With r2SCAN+rVV10, we obtain for ordered Hf0.5Ti0.5N (#166) (face: (2 1 10)) an A_{2 1 10}/A_total in the Wulff construction of 6 %.